{"formula": "α-molybdenum(IV) telluride", "case": "B substituting for Mo", "xc": "r²SCAN+rVV10", "net atomic charge of B from Bader analysis, defect charge state +1 [e]": -0.04, "net atomic charge of B from Bader analysis, defect charge state -2 [e]": -0.04}
{"formula": "ordered Ga0.875Al0.125As", "sg": "F-43m", "case": "B substituting for Al, atomically ordered alloy", "xc": "r2SCAN", "net atomic charge of B from Bader analysis, defect charge state 0 [e]": 0.25}
{"formula": "tellurobismuthite (dibismuth tritelluride)", "case": "B substituting for Te, Wyckoff position 6c, coordinated by 3 Bi and 2 Te at 3.36 Å on average", "xc": "r²SCAN+rVV10", "net atomic charge of B from Bader analysis, defect charge state +5 [e]": 0.05, "net atomic charge of B from Bader analysis, defect charge state +4 [e]": 0.03}
{"formula": "luzonite Ga0.75Al0.25As", "sg": "P-43m", "case": "B substituting for As, atomically ordered alloy", "xc": "r2SCAN", "net atomic charge of B from Bader analysis, defect charge state -1 [e]": -1.11, "net atomic charge of B from Bader analysis, defect charge state -2 [e]": -1.26}